| formula | space group | system | functional | remark | result |
|---|---|---|---|---|---|
| a-InGaZnO (In:Ga:Zn = 1:1:2) | - | O atom (bonded to 3 In and 1 Zn; 2.87 Å from the defect) at an O vacancy holding two H (charge +2; as one H on metal and a hydroxyl; the missing O was bonded to 2 In and 2 Zn; nearest metals Zn at 1.8 Å, In at 2.1 Å, In at 2.4 Å, Zn at 3.0 Å and Ga at 3.4 Å) | LAK on r²SCAN geometries | such values missed their lab check; a learned potential made the glass | ¹⁷O quadrupole coupling C_Q (eQV_zz/h) 1.57 MHz |
| IGZO | P2/m | N_O–V_O center, Ga and Zn ordered in rows, charge 0, spin 1/2, on the O site with 2 Ga and 2 Zn at a mean 1.99 Å and the O site with 2 Ga and 2 Zn at a mean 2.03 Å, about C1 symmetry, nucleus: Zn with 4 O at 1.96 to 2.17 Å, 3.32 Å from the atom with the most spin | PBEsol on HSE06 geometries | this charge is never the stable one; the isotropic part lacks core polarization | isotropic part of the zinc-67 hyperfine coupling 87.5 MHz; ⁶⁷Zn anisotropic hyperfine constant b (A∥ = a + 2b) 3.68 MHz |
| Al in place of one Si atom 0.4 Å below the Sc-terminated ScSi(010) surface | - | axes c < a < b | BEEF-vdW on rescaled rev-vdW-DF2 geometries | the same calculation in rev-vdW-DF2 missed its lab check on pure metals; run without spin, though it may be magnetic; reference state: run without spin, though it may be magnetic | segregation energy ΔE_seg referenced to a like site 5.4 Å beneath the surface (negative values favour this site) -0.23 eV |
| beta-silicon nitride | - | Si_N–V_N center, in its lowest form at each charge | HSE06 | the supercell may bias an open shell's anisotropy; not checked against measurements | slope of defect formation energy vs. (001) biaxial tensile strain, charge state +1, Fermi level at VBM -409 meV/%; dE_f/dε for uniaxial stress ∥ [100] (ε > 0 in tension, q = +1, E_F = E_VBM, min. over orientations) -176 meV/%; formation energy change per unit tensile strain under [100] uniaxial stress, highest value over orientations, q = +1, E_F at the valence band maximum -87 meV/% |
| VN/o-ZrO2/VN stack in short circuit ((001)-oriented Pca2_1 film, N-terminated (111) electrodes) | - | 8 cation planes thick, rock-salt VN strained to fit the film, abrupt single-domain model, polarization counted from cubic fluorite, planes counted from the interface that the polarization points away from | r²SCAN+rVV10 | not checked against measurements; the electrode is strained by up to 5.0%; an electrode reconstructed | layer-resolved out-of-plane cation–anion polar shift (cation layer 2) 0.31 Å; layer-resolved out-of-plane cation–anion polar shift (cation layer 3) 0.33 Å; layer-resolved out-of-plane cation–anion polar shift (cation layer 4) 0.33 Å; layer-resolved out-of-plane cation–anion polar shift (cation layer 5) 0.34 Å; layer-resolved out-of-plane cation–anion polar shift (cation layer 6) 0.35 Å; layer-resolved out-of-plane cation–anion polar shift (cation layer 7) 0.35 Å |
| silicon dangling bond with two Si neighbors and one O neighbor, near the interface of a HfO2/SiO2 bilayer on Si(001) | - | 0.6 Å into the Si from interface 1, the upper (001) face of Si against SiO2, total charge 0, reaction: Si-Cl + H2O → Si-OH + HCl | HSE06 | one path at one site in one model; the bonds that change differ from those named; not checked against measurements | forward activation energy 0.47 eV; reverse reaction barrier 3.14 eV; ΔE = E_final − E_initial -2.68 eV |
| carbon | Fd-3m | Se_C center, neutral, 1e20 defects/cm³ | r²SCAN + T-matrix and Boltzmann transport | this method missed its lab check | suppression of the phonon thermal conductivity at 300 K 85 %; 300 K thermal resistivity rise due to defects 2.4 m K/kW |
| adsorbate-free Cu(111) surface | - | ordered monolayer of the thiol C12H26S (R-SH → RS* + ½ H2, R = dodecyl) | rev-vdW-DF2 | not checked against measurements; without the metal adatoms that real thiolates bind; a small difference, which magnifies errors | differential reaction energy per molecule from 3.64 to 4.55 molecules/nm² (negative = favorable) -2.0 eV; differential reaction energy per molecule from 4.55 to 5.21 molecules/nm² (negative = favorable) -2.0 eV |
| otherwise H-terminated Si(001)-(2×1) | - | reaction H* + Br* → HBr(g) (recombinative desorption) at the two atoms of one dimer (Si-H and Ge-Br), 2.36 nm² cell | r²SCAN+rVV10 | - | change in zero-point energy on reaction to the separated products -0.08 eV |
| a-In-Ga-O (cation ratio In:Ga = 1:1) | - | O atom (neighbours Ga at 1.93 Å (which has 4 O), In at 2.08 Å (5 O), In at 2.22 Å (6 O), In at 2.32 Å (6 O); 2.05 Å from the defect) at an O vacancy (charge +2; the missing O was bonded to 4 In; nearest metals In at 2.1 Å, In at 2.2 Å, In at 2.5 Å, In at 2.7 Å and Ga at 3.7 Å) | LAK with a full core hole on r²SCAN geometries | such values missed their lab check; a learned potential made the glass | change in oxygen K-edge X-ray absorption onset energy from that of the same atom without the defect 0.08 eV; O K-edge XANES centroid shift (same atom, with defect minus without) -0.13 eV |
| P21/c HfO2 co-doped with 12.5% Gd and 6.25% Ge on the cation sublattice, charge-compensated by vacancies on 3.12% of O sites | - | stress-free, one quasi-random Hf26Gd4Ge2O62 cell | r²SCAN+rVV10 | not checked against measurements; a more distorted form of the stress-free monoclinic phase is lower | arithmetic mean of the Voigt and Reuss bulk moduli 199 GPa; arithmetic mean of the Voigt and Reuss shear moduli 83 GPa |
| adsorbed Co(CO)3(NO) on a fluorinated α-Al2O3 (0001) surface carrying 15.3 bridging F atoms per nm² | - | coverage 0.73 per nm², intact | r²SCAN+rVV10 | not checked against measurements | adsorption energy (negative if bound) -0.40 eV |
| N-covered Mo(100) at a coverage of 5.1 N atoms/nm², starting from the clean surface | - | 0.79 nm² cell | r²SCAN+rVV10 | r2SCAN+rVV10's magnetism here may be an artefact | number of severed backbonds in the slab cell 0.0 |
| TiO2:Al (rutile, 2 Al_Ti + 1 V_O in 16 f.u.) | - | lowest arrangement found, (110) film clamped to the lattice of SnO2, space group P1, the ideal rutile cell's axes a ≤ b | LDA | not checked against measurements; the rutile cell can't hold a distortion that may lower it; for one orientation of the dopants; undoped rutile TiO2 comes out much too soft; includes local shifts around the defects | site-averaged Ti polar displacement δ_a 0.041 Å; average polar displacement of Ti along b 0.027 Å; average polar displacement of Ti along c 0.009 Å |
| pair of neutral C and In atoms in vacuum | - | lowest electronic state found | scalar-relativistic r²SCAN | - | energy separation of the two lowest-lying electronic configurations found at an internuclear distance of 0.45 Å 0.05 eV; energy separation of the two lowest-lying electronic configurations found at an internuclear distance of 1.1 Å 1 eV; energy separation of the two lowest-lying electronic configurations found at an internuclear distance of 1.5 Å 0.70 eV; energy separation of the two lowest-lying electronic configurations found at an internuclear distance of 1.6 Å 0.13 eV; energy separation of the two lowest-lying electronic configurations found at an internuclear distance of 1.8 Å 0.72 eV |
| 4H-silicon carbide | - | V_C center, 4H polytype, charge +1, spin 1/2, on the quasi-cubic site of C, about Cs symmetry, nucleus: Si with 4 C at 1.88 to 1.89 Å, 5.1 Å from the atom with the most spin | HSE06 | - | net unpaired spin inside the atomic Voronoi polyhedron 0.006 electrons; N_s↑ − N_s↓ in the atom's PAW sphere 0.002 electrons; p contribution to the site's PAW-sphere spin magnetisation 0.002 electrons |
| distorted cubic TaN(100) without adsorbates | - | O atom (bonded to H and O; donating an H bond to N) of intact adsorbed H2O2, coverage 0.65 per nm² | PBEsol ΔSCF on r²SCAN+rVV10 geometries | not checked against measurements; the thin slab distorts; the surface is metastable, as it has a lower form; the slab is probably too thin, so it may be 0.4 eV off; at best metastable, as a reacted form is lower | shift in oxygen 1s binding energy from that of oxygen bonded to hydrogen and oxygen in H2O2 vapour, once the work function of the surface without the adsorbate is added -5.61 eV |
| molybdenum disilicide | I4/mmm | neutral V_Mo center | optB86b-vdW on r²SCAN geometries | not checked against measurements; may not be converged with the cell's size | formation energy referenced to bulk Mo 3.64 eV |
| strontium and tantalum co-doped ZrO2, monoclinic P21/c polymorph, 3.12% and 6.25% of cation sites respectively | - | stress-free, one quasi-random Zr29Ta2SrO64 cell | r²SCAN+rVV10 | - | ECN of O 3.4; mean bond length around O 2.137 Å |
| SnH(C2H4) + H⁺ + 2e⁻ channel in the electron ionization of gas-phase SnH2(C2H4) | - | - | ωB97M-V//ωB97X-D3(BJ) | not checked against measurements | thermodynamic threshold (T = 0 K) 16.06 eV |
| Si vacancy on the Hf/Si-terminated (101) surface of CuAl2-type Hf2Si | - | ideal cut, lowest-energy termination | PBEsol + transition-state theory with r²SCAN vibrations | the same calculation in r2SCAN missed its lab check on pure metals' adatoms; this ideal face wouldn't be stable in equilibrium | log10 of the single-defect diffusivity in the [-1-11] direction in cm² s⁻¹ at 300 °C -21.4; log₁₀ δD (surface mass transport, cm³/s, 100 °C, along [-1-11], stoichiometric) -58.3; log₁₀ δD (surface mass transport, cm³/s, 300 °C, along [-1-11], stoichiometric) -40.9; log₁₀ δD (surface mass transport, cm³/s, 400 °C, along [-1-11], stoichiometric) -36.1 |
| clean AlN(10-10) | - | C atom (in C5H7O2; bonded to 3 H and C; C-C 1.49 Å) of reacted acetylacetone (enol) (split into C5H7O2 (on Al and N) and H (on N)), coverage 1.08 per nm² | r²SCAN on r²SCAN+rVV10 geometries | other products may be lower | Bader effective charge of carbon in the ground state 0.04 e; Q_Bader of C (final state, incl. core-hole charge) -1.12 e; Bader electrons gained by the adsorbate upon core-hole creation (overestimates the charge transfer) 0.14 |
| the aqueous equilibrium [In(C3H2O4)(H2O)4]⁺ ⇌ [In(C3H2O4)(OH)(H2O)3] + H⁺ | - | ligand, in any protonation state: malonate | DLPNO-CCSD(T)/CBS//B3LYP-D4 plus ωB97M-V/SMD solvation with no outer waters and a literature proton hydration energy | the same calculation in ωB97M-V/SMD missed its lab check; the method's mean absolute error on like measurements is 4.4 log units | acidity constant pK_a at 25 °C 1.8 |
| a-In-Zn-O (cation ratio In:Zn = 1:3) | - | Zn atom (bonded to 4 O; 3.95 Å from the defect) at an O vacancy (charge 0; the missing O was bonded to 1 In and 3 Zn; nearest metals Zn at 1.7 Å, Zn at 1.9 Å, In at 2.2 Å, Zn at 2.4 Å and Zn at 3.1 Å) | r2SCAN | not checked against measurements; a learned potential made the glass; it may ionize in a larger cell; with the core hole its sign may differ | initial-state chemical shift of the Zn 1s binding energy from its mean in the defect-free film -0.17 eV; initial-state chemical shift of the Zn 1s XPS binding energy from the same atom's defect-free value 0.00 eV |